Relaxed structures from a DFT study of interstitial La at the 90° Shockley partial in Si (Fd-3m)

They can include metastable forms and reference structures, such as a clean host or a free molecule. Learned potentials proposed many of the starting structures, and made any amorphous part.

The defect in the dipole's cell (LaSi576, charge +3), relaxed in r2SCAN:
577
Lattice="18.8433 -18.9121 -0.0004 21.0148 18.9121 -0.0003 0 0 15.3992" pbc="T T T"
Si 16.462 -12.986 0.024
Si 23.095 -12.976 0.041
Si 18.679 -12.196 0.029
Si 25.268 -12.135 0.041
Si 11.925 -9.833 0.018
Si 25.244 -9.795 -0.002
Si 7.473 -6.644 0.044
Si 9.704 -5.784 0.04
Si 35.9 0.395 0.045
Si 35.389 2.726 0.031
Si 30.677 5.894 -0.001
Si 32.932 6.68 0.006
Si 26.244 9.069 0
Si 28.481 9.872 0.025
Si 15.184 12.156 0.047
Si 21.767 12.199 0.022
Si 17.375 12.941 0.009
Si 23.977 12.997 0.036
Si 17.312 15.277 0.021
Si 21.031 -16.146 0.075
Si 16.578 -15.342 0.06
Si 9.697 -3.368 0.062
Si 5.082 -2.746 0.094
Si 38.099 -0.415 0.088
Si 8.644 2.899 0.127
Si 4.36 3.581 0.09
Si 23.891 15.356 0.069
Si 19.469 16.132 0.06
Si 31.943 -2.852 0.153
Si 4.761 -0.39 0.241
Si 2.514 0.409 0.154
Si 9.091 0.622 0.525
Si 32.483 -0.604 0.703
Si 11.356 0.63 1.425
Si 28.753 -0.488 1.735
Si 15.732 -0.397 1.699
Si 24.632 0.409 1.733
Si 13.145 -3.472 1.824
Si 19.882 -3.548 1.84
Si 15.443 -2.742 1.825
Si 22.117 -2.741 1.839
Si 34.743 -0.629 1.781
Si 22.377 -0.39 1.776
Si 17.99 0.394 1.768
Si 18.268 2.742 1.828
Si 24.927 2.754 1.844
Si 11.77 2.912 1.788
Si 20.501 3.549 1.843
Si 27.217 3.508 1.849
Si 13.983 3.596 1.811
Si 13.034 -13.041 1.943
Si 15.292 -12.243 1.939
Si 15.273 -9.857 1.918
Si 21.951 -9.836 1.92
Si 28.518 -9.794 1.879
Si 17.512 -9.07 1.912
Si 10.805 -9.021 1.946
Si 24.149 -9.026 1.918
Si 30.735 -6.781 1.881
Si 17.545 -6.702 1.877
Si 24.165 -6.681 1.884
Si 13.082 -5.853 1.876
Si 19.78 -5.909 1.875
Si 26.374 -5.902 1.872
Si 26.433 -3.559 1.853
Si 28.653 -2.839 1.878
Si 31.545 2.758 1.899
Si 34.107 3.471 1.896
Si 14.046 5.935 1.853
Si 20.618 5.906 1.876
Si 27.306 5.884 1.893
Si 16.252 6.698 1.876
Si 22.848 6.702 1.886
Si 29.561 6.653 1.95
Si 9.683 6.802 1.867
Si 16.282 9.041 1.917
Si 22.894 9.063 1.918
Si 11.899 9.813 1.876
Si 18.481 9.836 1.917
Si 25.122 9.854 1.929
Si 18.46 12.186 1.949
Si 17.74 -16.151 1.968
Si 19.928 -15.34 1.994
Si 19.796 -12.986 1.957
Si 21.994 -12.189 1.96
Si 10.825 -6.615 1.953
Si 32.927 -6.027 1.997
Si 6.319 -5.881 1.975
Si 6.254 -3.51 2.01
Si 35.088 -2.929 1.976
Si 8.472 -2.647 2.023
Si 39.088 0.407 2.032
Si 5.443 2.77 2.028
Si 7.569 3.665 2.04
Si 7.506 5.996 1.971
Si 29.596 9.055 1.954
Si 25.11 12.222 1.958
Si 20.658 12.977 1.954
Si 20.575 15.327 1.978
Si 22.761 16.144 2.002
Si 32.907 -3.704 2.075
Si 1.467 -0.407 2.078
Si 30.883 0.325 2.134
Si 5.816 0.424 2.196
Si 8.093 -0.31 2.385
Si 12.37 -0.304 3.42
Si 14.66 0.405 3.599
Si 12.025 -2.646 3.741
Si 19.061 -0.403 3.7
Si 25.538 -0.397 3.719
Si 21.312 0.407 3.713
Si 27.744 0.369 3.658
La 33.103 1.19 3.743
Si 14.987 2.748 3.728
Si 10.77 3.762 3.738
Si 18.632 -9.841 3.842
Si 25.221 -9.824 3.847
Si 14.161 -9.054 3.84
Si 20.849 -9.053 3.839
Si 27.418 -9.051 3.806
Si 14.192 -6.67 3.804
Si 20.869 -6.696 3.805
Si 27.411 -6.732 3.797
Si 29.633 -6.067 3.799
Si 16.446 -5.907 3.797
Si 23.082 -5.896 3.804
Si 29.625 -3.762 3.798
Si 16.542 -3.542 3.756
Si 23.165 -3.544 3.773
Si 18.802 -2.755 3.762
Si 25.378 -2.753 3.77
Si 28.257 2.691 3.818
Si 21.581 2.757 3.766
Si 17.207 3.536 3.757
Si 23.835 3.555 3.775
Si 17.315 5.892 3.796
Si 23.95 5.916 3.809
Si 10.774 6.067 3.781
Si 12.992 6.743 3.781
Si 19.529 6.692 3.805
Si 26.199 6.693 3.824
Si 19.572 9.048 3.84
Si 12.997 9.064 3.804
Si 21.785 9.844 3.848
Si 21.02 -16.154 3.934
Si 16.657 -15.326 3.896
Si 16.453 -12.973 3.873
Si 23.084 -12.99 3.892
Si 18.677 -12.199 3.874
Si 25.256 -12.156 3.89
Si 11.92 -9.847 3.867
Si 7.475 -6.646 3.895
Si 9.706 -5.785 3.89
Si 9.7 -3.369 3.912
Si 5.08 -2.747 3.947
Si 38.034 -0.464 3.937
Si 35.778 0.277 3.901
Si 35.478 2.786 3.865
Si 4.35 3.571 3.943
Si 30.672 5.855 3.912
Si 32.922 6.659 3.878
Si 26.244 9.07 3.852
Si 15.2 9.818 3.853
Si 28.482 9.869 3.881
Si 15.18 12.148 3.912
Si 21.766 12.201 3.881
Si 17.361 12.958 3.889
Si 23.977 12.996 3.889
Si 17.299 15.305 3.941
Si 23.889 15.354 3.925
Si 19.475 16.099 3.921
Si 31.754 -2.882 3.977
Si 2.504 0.404 4.018
Si 8.646 2.9 3.977
Si 30.577 3.453 3.964
Si 4.757 -0.392 4.099
Si 30.965 -0.687 4.445
Si 9.095 0.623 4.374
Si 11.359 0.631 5.274
Si 28.819 -0.676 5.433
Si 15.734 -0.397 5.55
Si 17.993 0.392 5.622
Si 11.77 2.913 5.637
Si 28.516 -9.794 5.73
Si 30.729 -6.788 5.735
Si 17.549 -6.697 5.728
Si 24.135 -6.714 5.735
Si 26.338 -5.959 5.722
Si 13.083 -5.855 5.725
Si 19.781 -5.907 5.728
Si 26.36 -3.632 5.7
Si 13.147 -3.473 5.674
Si 19.878 -3.549 5.696
Si 28.566 -2.973 5.701
Si 15.445 -2.743 5.676
Si 22.11 -2.743 5.7
Si 22.325 -0.39 5.667
Si 24.549 0.424 5.658
Si 18.269 2.74 5.679
Si 24.903 2.764 5.715
Si 20.502 3.547 5.696
Si 27.188 3.532 5.744
Si 13.982 3.598 5.66
Si 14.044 5.936 5.702
Si 20.618 5.904 5.727
Si 16.252 6.695 5.727
Si 22.848 6.701 5.739
Si 9.684 6.802 5.718
Si 11.901 9.808 5.731
Si 19.905 -15.35 5.849
Si 13.079 -13.019 5.794
Si 19.78 -12.996 5.81
Si 15.314 -12.218 5.801
Si 21.98 -12.204 5.809
Si 21.934 -9.852 5.771
Si 15.285 -9.842 5.768
Si 17.52 -9.061 5.764
Si 24.13 -9.052 5.768
Si 10.807 -9.025 5.799
Si 10.827 -6.618 5.802
Si 32.905 -5.974 5.821
Si 6.322 -5.882 5.825
Si 34.998 -2.801 5.847
Si 34.19 3.507 5.835
Si 27.297 5.9 5.76
Si 7.506 5.996 5.822
Si 29.556 6.661 5.831
Si 16.281 9.037 5.77
Si 22.895 9.062 5.769
Si 29.596 9.059 5.812
Si 18.478 9.835 5.77
Si 25.123 9.853 5.781
Si 18.456 12.186 5.81
Si 25.112 12.221 5.809
Si 20.651 12.985 5.811
Si 17.709 -16.156 5.858
Si 32.843 -3.63 5.899
Si 6.257 -3.511 5.859
Si 8.475 -2.647 5.872
Si 1.415 -0.41 5.918
Si 39.005 0.396 5.902
Si 5.445 2.77 5.878
Si 7.57 3.665 5.889
Si 20.568 15.339 5.858
Si 22.755 16.146 5.856
Si 34.605 -0.461 5.959
Si 5.824 0.426 6.042
Si 31.874 2.717 5.957
Si 8.099 -0.309 6.234
Si 32.163 0.263 6.316
Si 12.37 -0.303 7.27
Si 27.953 0.324 7.409
Si 14.66 0.406 7.45
Si 25.676 -0.406 7.519
Si 16.448 -5.905 7.649
Si 29.628 -3.759 7.639
Si 16.542 -3.542 7.61
Si 23.173 -3.54 7.629
Si 18.8 -2.755 7.619
Si 25.391 -2.753 7.621
Si 12.026 -2.646 7.59
Si 19.044 -0.403 7.568
Si 21.284 0.41 7.594
Si 28.333 2.667 7.63
Si 14.984 2.75 7.578
Si 21.574 2.759 7.626
Si 17.205 3.534 7.606
Si 23.827 3.563 7.644
Si 10.77 3.762 7.588
Si 17.314 5.889 7.646
Si 10.775 6.067 7.632
Si 12.993 6.742 7.633
Si 16.454 -12.989 7.732
Si 23.082 -12.991 7.741
Si 18.671 -12.202 7.729
Si 25.254 -12.158 7.74
Si 11.927 -9.85 7.717
Si 18.633 -9.843 7.695
Si 25.22 -9.826 7.698
Si 14.166 -9.05 7.692
Si 20.848 -9.052 7.692
Si 27.418 -9.053 7.659
Si 14.194 -6.668 7.655
Si 20.872 -6.695 7.659
Si 27.413 -6.735 7.65
Si 7.476 -6.644 7.747
Si 29.635 -6.063 7.654
Si 23.086 -5.895 7.658
Si 9.708 -5.785 7.739
Si 23.947 5.922 7.667
Si 19.528 6.691 7.654
Si 26.196 6.702 7.686
Si 32.942 6.658 7.733
Si 19.572 9.046 7.688
Si 12.997 9.062 7.658
Si 26.244 9.076 7.707
Si 15.192 9.838 7.691
Si 21.783 9.845 7.696
Si 28.484 9.873 7.736
Si 15.164 12.177 7.74
Si 21.766 12.202 7.729
Si 17.344 12.987 7.728
Si 23.976 12.999 7.736
Si 21.016 -16.152 7.783
Si 16.559 -15.347 7.763
Si 9.702 -3.37 7.761
Si 5.083 -2.744 7.792
Si 37.939 -0.412 7.828
Si 2.497 0.405 7.844
Si 35.361 2.748 7.777
Si 8.646 2.901 7.827
Si 30.658 3.409 7.847
Si 4.347 3.57 7.791
Si 30.699 5.826 7.753
Si 17.256 15.34 7.776
Si 23.893 15.357 7.773
Si 19.431 16.148 7.772
Si 31.762 -2.895 7.854
Si 4.752 -0.391 7.931
Si 35.668 0.396 7.862
Si 9.098 0.624 8.223
Si 31.269 -0.642 8.355
Si 11.36 0.632 9.124
Si 29.008 -0.624 9.233
Si 15.725 -0.397 9.405
Si 26.414 -3.594 9.548
Si 13.145 -3.473 9.524
Si 19.888 -3.543 9.549
Si 28.631 -2.913 9.546
Si 15.442 -2.743 9.528
Si 22.387 -0.389 9.499
Si 17.98 0.394 9.482
Si 24.646 0.407 9.47
Si 18.261 2.741 9.531
Si 11.771 2.915 9.488
Si 20.492 3.549 9.548
Si 13.983 3.601 9.512
Si 15.294 -9.834 9.621
Si 21.945 -9.842 9.622
Si 28.517 -9.795 9.582
Si 17.526 -9.053 9.615
Si 10.812 -9.025 9.647
Si 24.141 -9.038 9.619
Si 30.736 -6.786 9.589
Si 17.555 -6.69 9.58
Si 24.157 -6.696 9.586
Si 13.084 -5.854 9.575
Si 19.788 -5.902 9.58
Si 26.363 -5.93 9.573
Si 22.123 -2.738 9.553
Si 24.942 2.754 9.551
Si 27.239 3.502 9.567
Si 14.043 5.941 9.556
Si 20.615 5.905 9.576
Si 27.319 5.88 9.596
Si 16.25 6.703 9.571
Si 22.842 6.707 9.59
Si 9.683 6.801 9.57
Si 16.278 9.047 9.607
Si 22.893 9.067 9.618
Si 11.9 9.81 9.584
Si 18.477 9.843 9.611
Si 25.119 9.861 9.63
Si 18.454 12.195 9.641
Si 17.707 -16.143 9.691
Si 19.902 -15.343 9.696
Si 13.092 -13.008 9.661
Si 19.79 -12.989 9.659
Si 15.32 -12.204 9.651
Si 21.987 -12.195 9.66
Si 10.828 -6.619 9.651
Si 32.916 -5.985 9.678
Si 6.319 -5.873 9.671
Si 6.257 -3.505 9.706
Si 35 -2.775 9.707
Si 8.476 -2.645 9.72
Si 39.058 0.413 9.721
Si 5.441 2.77 9.727
Si 34.178 3.536 9.687
Si 7.568 3.665 9.739
Si 7.505 5.996 9.672
Si 29.578 6.644 9.671
Si 29.604 9.048 9.657
Si 25.111 12.228 9.657
Si 20.649 12.994 9.651
Si 20.561 15.348 9.684
Si 22.752 16.15 9.696
Si 32.865 -3.651 9.761
Si 1.442 -0.402 9.756
Si 34.629 -0.43 9.825
Si 31.963 2.657 9.753
Si 5.82 0.425 9.882
Si 8.096 -0.308 10.078
Si 32.363 0.327 10.158
Si 12.364 -0.304 11.121
Si 28.049 0.33 11.234
Si 14.652 0.406 11.301
Si 12.024 -2.646 11.44
Si 19.067 -0.402 11.409
Si 25.751 -0.396 11.359
Si 21.321 0.407 11.425
Si 14.983 2.749 11.429
Si 10.771 3.764 11.438
Si 18.643 -9.834 11.544
Si 25.227 -9.818 11.549
Si 14.169 -9.044 11.541
Si 20.858 -9.043 11.542
Si 27.424 -9.041 11.51
Si 14.196 -6.664 11.505
Si 20.885 -6.686 11.509
Si 27.429 -6.72 11.502
Si 29.649 -6.039 11.506
Si 16.45 -5.901 11.499
Si 23.101 -5.883 11.508
Si 29.662 -3.733 11.493
Si 16.544 -3.539 11.459
Si 23.201 -3.528 11.478
Si 18.804 -2.752 11.467
Si 25.427 -2.737 11.47
Si 28.383 2.673 11.473
Si 21.58 2.758 11.465
Si 17.202 3.54 11.457
Si 23.832 3.556 11.469
Si 17.311 5.896 11.493
Si 23.95 5.917 11.505
Si 10.775 6.07 11.484
Si 19.526 6.692 11.501
Si 26.199 6.696 11.514
Si 12.991 6.75 11.487
Si 19.572 9.045 11.528
Si 12.996 9.074 11.515
Si 26.245 9.073 11.547
Si 15.2 9.827 11.54
Si 21.782 9.848 11.544
Si 21.016 -16.149 11.629
Si 16.574 -15.335 11.609
Si 16.468 -12.978 11.578
Si 23.086 -12.986 11.592
Si 18.681 -12.192 11.578
Si 25.258 -12.151 11.591
Si 11.93 -9.84 11.571
Si 7.473 -6.637 11.589
Si 9.706 -5.784 11.587
Si 9.7 -3.369 11.61
Si 5.082 -2.744 11.64
Si 38.032 -0.401 11.648
Si 35.81 0.423 11.632
Si 35.382 2.766 11.603
Si 30.722 3.39 11.63
Si 4.347 3.575 11.641
Si 30.715 5.811 11.599
Si 32.947 6.675 11.581
Si 28.479 9.884 11.569
Si 15.185 12.158 11.585
Si 21.765 12.205 11.571
Si 17.361 12.979 11.571
Si 23.976 13.001 11.584
Si 17.287 15.328 11.601
Si 23.89 15.358 11.617
Si 19.456 16.15 11.61
Si 31.798 -2.883 11.713
Si 2.516 0.41 11.687
Si 8.646 2.902 11.676
Si 4.763 -0.389 11.781
Si 9.09 0.624 12.073
Si 31.399 -0.612 12.213
Si 11.353 0.63 12.975
Si 29.116 -0.589 13.08
Si 15.729 -0.396 13.249
Si 22.407 -0.387 13.342
Si 17.986 0.395 13.319
Si 24.674 0.409 13.301
Si 11.768 2.911 13.337
Si 28.523 -9.782 13.434
Si 30.744 -6.75 13.45
Si 17.559 -6.686 13.428
Si 24.173 -6.683 13.437
Si 13.083 -5.852 13.425
Si 19.792 -5.897 13.427
Si 26.382 -5.909 13.424
Si 26.45 -3.572 13.401
Si 13.144 -3.472 13.374
Si 19.895 -3.54 13.395
Si 28.668 -2.862 13.392
Si 15.441 -2.742 13.376
Si 22.132 -2.734 13.395
Si 18.267 2.744 13.377
Si 24.93 2.758 13.384
Si 27.211 3.515 13.369
Si 13.981 3.597 13.361
Si 20.5 3.551 13.392
Si 14.044 5.935 13.403
Si 20.617 5.907 13.424
Si 27.309 5.89 13.432
Si 16.25 6.7 13.424
Si 22.847 6.703 13.433
Si 9.686 6.811 13.421
Si 11.901 9.836 13.442
Si 17.715 -16.144 13.536
Si 19.908 -15.339 13.549
Si 13.108 -12.996 13.502
Si 19.794 -12.986 13.509
Si 15.331 -12.194 13.496
Si 21.992 -12.189 13.511
Si 15.299 -9.826 13.469
Si 21.952 -9.836 13.472
Si 10.807 -9.015 13.493
Si 17.531 -9.047 13.464
Si 24.149 -9.026 13.469
Si 10.826 -6.612 13.502
Si 32.944 -6 13.522
Si 6.319 -5.879 13.522
Si 35.053 -2.785 13.527
Si 34.204 3.549 13.52
Si 7.509 6.002 13.523
Si 29.557 6.686 13.472
Si 16.281 9.042 13.461
Si 22.894 9.063 13.464
Si 29.594 9.075 13.489
Si 18.483 9.827 13.457
Si 25.122 9.854 13.477
Si 18.467 12.172 13.479
Si 25.11 12.223 13.506
Si 20.656 12.988 13.5
Si 20.572 15.342 13.526
Si 22.76 16.15 13.546
Si 32.925 -3.675 13.589
Si 6.254 -3.509 13.556
Si 8.473 -2.647 13.57
Si 1.475 -0.399 13.605
Si 34.825 -0.415 13.557
Si 39.106 0.417 13.559
Si 31.997 2.678 13.576
Si 5.446 2.773 13.575
Si 7.572 3.669 13.589
Si 5.818 0.426 13.738
Si 8.093 -0.31 13.931
Si 32.628 0.381 13.929
Si 12.366 -0.303 14.97
Si 28.077 0.35 15.065
Si 14.657 0.405 15.149
Si 19.061 -0.401 15.249
Si 25.762 -0.393 15.204
Si 16.448 -5.902 15.347
Si 16.543 -3.54 15.306
Si 23.198 -3.526 15.323
Si 18.802 -2.752 15.311
Si 25.426 -2.734 15.312
Si 12.023 -2.645 15.29
Si 21.311 0.409 15.257
Si 14.985 2.749 15.278
Si 28.307 2.704 15.288
Si 21.583 2.759 15.314
Si 17.206 3.538 15.306
Si 30.584 3.512 15.311
Si 23.839 3.555 15.318
Si 10.769 3.76 15.288
Si 17.314 5.893 15.344
Si 10.775 6.065 15.331
Si 12.993 6.741 15.332
Si 18.639 -9.838 15.393
Si 14.165 -9.045 15.388
Si 20.855 -9.044 15.391
Si 27.445 -9.004 15.36
Si 14.194 -6.664 15.355
Si 20.882 -6.687 15.356
Si 27.466 -6.669 15.353
Si 23.099 -5.882 15.354
Si 29.688 -5.932 15.365
Si 29.729 -3.582 15.362
Si 23.95 5.916 15.355
Si 19.529 6.692 15.353
Si 26.2 6.691 15.365
Si 19.572 9.048 15.385
Si 13 9.062 15.356
Si 15.2 9.824 15.396
Si 21.785 9.843 15.393
